Task: estimate the r²SCAN result for Fe$_{\mathrm{i}}$ in Co$_{7}$Fe$_{9}$ (space group Pm$\bar{3}$m, No. 221).
Answer: partial atomic volume of a single added Fe atom 20.1 Å³ and net spin moment change of the simulation cell after inserting one iron atom 0.91 μB

Q: What does r²SCAN give for VLiN$_{2}$ (space group Pna2$_{1}$, No. 33)?
A: The density is 3.19 g/cm^3, the E$_{compound}$ − E$_{competing}$ phases is -1 meV atom⁻¹ and the cohesion energy is 4.97 eV per atom.

Q: What does r²SCAN give for UNi2Si2 (space group I4/mmm)?
A: The magnetic moment is 0.00 Bohr magnetons per atom.

Task: estimate the HISS result for Tm$_{2}$C$_{2}$Te (space group C2/c, No. 15) (remark: 4f levels left out).
Answer: HISS-predicted energy gap 0.00 eV

Q: What does r²SCAN+U give for MnCu$_{7}$La$_{8}$O$_{24}$ (space group Pm$\bar{3}$m, No. 221)?
A: The maximum atomic magnetic moment μ$_{max}$ is 2.71 μB, the μ$_{0M}$ is 0.05 T, the Fermi-level spin polarization magnitude is 94 % and the energy advantage of parallel spin alignment over the best alternative arrangement is -10 meV per magnetic atom.

Task: estimate the r²SCAN result for the (110) facet of B2 RhFe.
Answer: specific surface energy 2.10 J/m²

Q: What does r²SCAN+rVV10 give for Dy$_{2}$SeS (space group R3m, No. 160)?
A: The density is 8.17 g/cm^3, the E$_{compound}$ − E$_{competing}$ phases is -7 meV atom⁻¹ and the D(E$_{F}$) is 0.13 per eV per atom.

Task: estimate the r²SCAN+rVV10 result for Ga$_{31}$NbSb$_{8}$As$_{24}$ (space group R3m, No. 160).
Answer: maximum atomic magnetic moment μ$_{max}$ 1.11 μB, μ$_{0M}$ 0.00 T and energy advantage of parallel spin alignment over the best alternative arrangement -2 meV per magnetic atom

Task: estimate the AMSET in r²SCAN with spin-orbit coupling result for Cd4ZnS5 (space group I-4) (temperature: 300, carriers: electrons, doping: 19).
Answer: AMSET electron drift mobility at T = 300 K 269 cm²/(V s), AMSET-predicted Seebeck coefficient α at 300 K for 10¹⁹ cm⁻³ electron doping -107 uV/K and n-type PF_max at 300 K calculated with AMSET 4.7 μW/(cm K²)

Task: estimate the PBE0 result for Sr24Ca7CdO32 (space group R3m) (no spin).
Answer: density 4.78 g/cm^3

Q: What does PBEsol give for Ti4Co4Ge7 (space group I4/mmm)?
A: The magnetic moment is 0.00 Bohr magnetons per atom.

Q: What does r²SCAN+U ΔSCF, scaled to measurement give for orthorhombic YLaO$_{3}$ (space group Pnma, No. 62)?
A: The estimated E$_{abs}$ (Ce³⁺, lowest 4f→5d) is 3.80 eV.

Task: estimate the r²SCAN+rVV10 result for the (10$\bar{1}$7) facet of 6R-CaSi$_{2}$.
Answer: specific surface energy 0.95 J/m²

Q: What does the study of doping limits (r²SCAN, against HSE06's band edges) give for NbCaO$_{4}$ (space group P2$_{1}$/c, No. 14)?
A: The p-type pinning level E$_{pin}$ − E$_{VBM}$ is 0.79 eV.

Task: estimate the r²SCAN+U result for the (100) facet of MoYO$_{3}$ (space group Pnma, No. 62) (on: cation) (remark: with the NH3 split).
Answer: NH$_{3}$ adsorption energy at a metal or metalloid cation site -2.01 eV

Q: What does r²SCAN+rVV10 give for SnTi$_{2}$Sc (space group Cmcm, No. 63)?
A: The G-modulus is 54 GPa and the elastic modulus (E) is 137 GPa.

Q: What does PBEsol give for the (210) facet of Zr$_{2}$ScSb (space group P4$_{2}$/mmc, No. 131)?
A: The work function φ is 3.67 eV.

Q: What does r²SCAN give for Sc2N (space group R-3m)?
A: The degree of elongation of the equilibrium particle shape is 1, the Wulff shape flatness is 1.11, the weighted surface energy of the Wulff shape is 1.364 J/m² and the nanoparticle formation energy (size 5 nm) is -1.229 eV per atom.

Task: estimate the r²SCAN result for Cl$_{\mathrm{i}}$ in Ti$_{3}$SiN$_{2}$ (space group P6$_{3}$/mmc, No. 194) (remark: with the framework broken).
Answer: interstitial chlorine binding energy -2.97 eV

Task: estimate the r²SCAN result for Na3La2(BO3)3 (space group Amm2).
Answer: density 4.09 g/cm^3, E$_{compound}$ − E$_{competing}$ phases -2 meV atom⁻¹ and cohesion energy 6.11 eV per atom

Q: What does the study of a defect (r²SCAN, against HSE06's band edges) give for Mn on Ga's site in Ag2Ga2SeS3 (space group C2)?
A: The mid-gap defect formation energy in the most favourable chemical-potential limit is 0.22 eV and the defect formation energy at mid-gap on the lowest-energy site under the most favorable growth conditions is 0.22 eV.

Q: What does r²SCAN+rVV10 give for Cu$_{3}$GeO$_{4}$ (space group Cmcm, No. 63)?
A: The magnetic moment is 0.00 Bohr magnetons per atom.

Q: What does r²SCAN, against HSE06's band edges give for Nb$_{\mathrm{Mn}}$ in 8-MnP$_{4}$?
A: The acceptor ionization energy is 1.28 eV, the energy separation between the deepest defect level and the nearest band edge is 0.37 eV, the defect PL peak position is 1.17 eV and the classical carrier capture barrier ΔE$_{b}$ is 3.20 eV.

Task: estimate the r²SCAN result for the (010) facet of ZnNi$_{8}$Si$_{2}$ (space group C2/m, No. 12) (nonmagnetic calculation).
Answer: specific surface energy 2.20 J/m²